Computed values

Task: estimate the r2SCAN+rVV10 result for SrLu2Se4 (Pnma).
Answer: volumetric mass density 6.80 g/cm3, ΔE vs. competing phases -36 meV atom⁻¹ and cohesive energy (E_coh) 5.35 eV/atom
When it is measured, the density is 6.74 g/cm³ (CaFe2O4 type, X-ray density).